Within HSEsol, Ca₂CuO₃ (dicalcium cuprate) (space group Immm) is found to have an electronic density of states near the Fermi level (within about 0.4 eV) of 0.086 states/eV per atom.

Within DFT-r2SCAN, Au_Ni (next to 12 Al) in Al₈Ni₃ (space group C2/m) (1 in 9) is found to have an electronic density of states near the Fermi level (within about 0.4 eV) of 0.451 states/eV per atom.

Within vdW-DF-cx, Ga substituting for Ta in theta-TaN (space group P-6m2) (1 in 18) is found to have an electronic density of states near the Fermi level (within about 0.4 eV) of 0.253 states/eV per atom.

Within DFT-PBEsol, FePb (space group P6/mmm) is found to have an electronic density of states near the Fermi level (within about 0.4 eV) of 0.823 states/eV per atom, a degree of spin polarisation around E_F of -28.00 % and a maximum local spin moment of 2.291 μB.

Y_Bi in anti-ThCr2Si2-type BiLa₂O₂ (1 in 5) was studied in SG4, where its electronic density of states near the Fermi level (within about 0.4 eV) equals 0.222 states/eV per atom.

Within r²SCAN+rVV10, Cr_Ru in Ir₃Ru (space group P6₃/mmc) (1 in 6) is found to have an electronic density of states near the Fermi level (within about 0.4 eV) of 1.016 states/eV per atom.

Cu₃Pt (space group Pm3̄m) was studied in DFT-PBEsol, where its electronic density of states near the Fermi level (within about 0.4 eV) equals 0.523 states/eV per atom.

Neutral V_Pb in CPbZr₂ MAX phase (32-atom cell) was studied in DFT (LDA), where its electronic density of states near the Fermi level (within about 0.4 eV) equals 0.467 states/eV per atom.

Neutral V_S (next to 1 Cu and 3 Mn) in CuMn₅S₈ (space group F4̄3m) (28-atom cell) was studied in DFT-HSE06, where its electronic density of states near the Fermi level (within about 0.4 eV) equals 0.231 states/eV per atom, its degree of spin polarisation around E_F equals 99.11 %, its net spin magnetic moment per cell equals 22 μB and its maximum local spin moment equals 3.886 μB.

Within DFT (LDA), Ag₂Sn (space group C2/m) is found to have an electronic density of states near the Fermi level (within about 0.4 eV) of 0.329 states/eV per atom.

A neutral O interstitial in SrAg5 (space group F-43m) (24-atom cell) was studied in SCAN, where its electronic density of states near the Fermi level (within about 0.4 eV) equals 0.328 states/eV per atom.

Within DFT-r2SCAN, GaPd₄SnZn₂ (space group P4/mmm) is found to have an electronic density of states near the Fermi level (within about 0.4 eV) of 0.357 states/eV per atom.

Within SOGGA11, neutral V_Mo (site 1 of 3) in Al₄Mo₁₁Nb (space group I4̄2m) (32-atom cell) is found to have an electronic density of states near the Fermi level (within about 0.4 eV) of 0.602 states/eV per atom.

Within r²SCAN+D3(BJ), neutral V_Al in AlRu₂Ta₃ (space group P4/mmm) (24-atom cell) is found to have an electronic density of states near the Fermi level (within about 0.4 eV) of 0.618 states/eV per atom.

Ga_Al (next to 2 Al, 4 B and 8 Ru) in Al₃B₂Ru₄ (space group P4/mmm) (1 in 12) was studied in r²SCAN+SOC, where its electronic density of states near the Fermi level (within about 0.4 eV) equals 0.265 states/eV per atom.

AlAs₂Ga₃N₂ (space group Pm) was studied in r²SCAN+SOC, where its electronic density of states near the Fermi level (within about 0.4 eV) equals 0.100 states/eV per atom.